DFT results

PET-MAD-S 1.6 (machine-learned potential) gives AuCoAs2 [P-3m1] (+1.5% biaxial strain in the (10-10) plane) a mean biaxial stress (tension positive) of 1.510 GPa.
PBE predicts that β-Ge3N4 (-1% biaxial strain in the (0001) plane) has a mean biaxial stress (tension positive) of -3.995 GPa.
PBEsol gives HfO2 [P42/nmc] (+1.5% biaxial strain in the (001) plane) a mean biaxial stress (tension positive) of 8.807 GPa.
PBEsol predicts that PbZrO3 [Amm2] (+3% biaxial strain in the (001) plane) has a mean biaxial stress (tension positive) of 7.297 GPa.
PBEsol gives SnWO5 [Pm] (-1.5% biaxial strain in the (001) plane) a mean biaxial stress (tension positive) of -4.617 GPa.
PBEsol predicts that MoRe2O9 [P4/mmm] (+2% biaxial strain in the (100) plane, other dimensions held) has a mean biaxial stress (tension positive) of 11.93 GPa.
rSCAN gives Sn2Si3Ge5 [I-4m2] (-2.4% biaxial strain in the (001) plane) a mean biaxial stress (tension positive) of -3.428 GPa.
PBE predicts that Hf2RuNi [P4/mmm] (-1% biaxial strain in the (001) plane) has a mean biaxial stress (tension positive) of -2.943 GPa.
PBEsol gives LaLuO3 [P3m1] (+1.6% biaxial strain in the (0001) plane, other dimensions held) a mean biaxial stress (tension positive) of 5.654 GPa.
PET-OMAD-S (machine-learned potential) gives ordered SnS0.5Te0.5 [Pm] (+0.75% biaxial strain in the (010) plane) a mean biaxial stress (tension positive) of 0.359 GPa.
PBE predicts that Ge2BiSbTeSe4 [Cm] (-3.6% biaxial strain in the (100) plane, other dimensions held) has a mean biaxial stress (tension positive) of -4.064 GPa.
PBEsol gives Ba2LaNbO6 [C2/m] (-3% biaxial strain in the (100) plane, other dimensions held) a mean biaxial stress (tension positive) of -11.58 GPa.
r2SCAN predicts that HfGe3O8 [Cmmm] (-3.6% biaxial strain in the (001) plane) has a mean biaxial stress (tension positive) of -16.94 GPa.
PBEsol predicts that Ni6GeSi [P4/mmm] (-3.6% biaxial strain in the (001) plane) has a mean biaxial stress (tension positive) of -14.79 GPa.
PBE predicts that SrCu2O3 [Cmmm] (-3% biaxial strain in the (001) plane, other dimensions held) (remark: doubtful) has a mean biaxial stress (tension positive) of -14.32 GPa.
PBEsol predicts that In2ScAlN4 [Pm] (+3% biaxial strain in the (100) plane, other dimensions held) has a mean biaxial stress (tension positive) of 9.582 GPa.
SevenNet-l3i5 (machine-learned potential) gives Co2PtPd [P4mm] (-2.4% biaxial strain in the (110) plane) a mean biaxial stress (tension positive) of -5.607 GPa.
PBEsol predicts that ordered Ge1.5Si1.5N4 [Pm] (+1% biaxial strain in the (010) plane) has a mean biaxial stress (tension positive) of 4.562 GPa.
PBEsol predicts that PbSn4Se5 [I4/mmm] (+2.4% biaxial strain in the (001) plane) has a mean biaxial stress (tension positive) of 3.146 GPa.
PBEsol predicts that ordered Ge0.5Si2.5N4 [Pm] (-1% biaxial strain in the (001) plane) has a mean biaxial stress (tension positive) of -4.504 GPa.
PBEsol predicts that CuGaCd [Pmmm] (-1.5% biaxial strain in the (001) plane) (remark: doubtful) has a mean biaxial stress (tension positive) of -3.372 GPa.
PBEsol gives FePb2TaO6 [Fm-3m] (+2% biaxial strain in the (111) plane) a mean biaxial stress (tension positive) of 5.655 GPa.
PBEsol gives NiCuAl [I4mm] (+2% biaxial strain in the (100) plane, other dimensions held) (remark: doubtful) a mean biaxial stress (tension positive) of 6.005 GPa.
revPBE+D3(BJ) predicts that 4H-ZnS (-4.5% biaxial strain in the (0001) plane) (remark: doubtful) has a mean biaxial stress (tension positive) of -7.692 GPa.
PBE+U gives InCuGa2O4 [P-6m2] (+1.6% biaxial strain in the (10-10) plane) (remark: doubtful) a mean biaxial stress (tension positive) of 4.585 GPa.
PBEsol gives AuAg3In [R3m] (+0.75% biaxial strain in the (0001) plane) a mean biaxial stress (tension positive) of 0.942 GPa.
PBEsol predicts that Ti3GeO8 [Cm] (-3% biaxial strain in the (100) plane) has a mean biaxial stress (tension positive) of -8.535 GPa.
PBEsol predicts that Au2In6Sn [P-3m1] (+1.2% biaxial strain in the (0001) plane) has a mean biaxial stress (tension positive) of 1.149 GPa.
PBEsol predicts that ReMoO6 [P6/mmm] (+3% biaxial strain in the (10-10) plane, other dimensions held) has a mean biaxial stress (tension positive) of 12.80 GPa.
r2SCAN predicts that ordered Sn0.5Si0.125Ge0.375 [P3m1] (+3% biaxial strain in the (0001) plane) has a mean biaxial stress (tension positive) of 3.451 GPa.
PBE+D3(BJ) gives In2TeSe [Cm] (-3.6% biaxial strain in the (001) plane) a mean biaxial stress (tension positive) of -2.700 GPa.
PBEsol gives NiCu5 [C2/m] (+2% biaxial strain in the (001) plane, other dimensions held) (remark: doubtful) a mean biaxial stress (tension positive) of 7.595 GPa.